Ru(acac)2(CO)2 adsorbed on Ru(0001) precovered with 23.9 B per nm², 1.59 nm² cell, acac: acetylacetonate by RPBE//rev-vdW-DF2 (remark: the same calculation in rev-vdW-DF2 missed its lab check on clean surfaces; the surface itself rearranges; the search may have missed a lower arrangement of the layer) → adsorption energy (negative if bound) 0.12 eV, change in adsorption energy from the clean surface (positive if weaker) -0.40 eV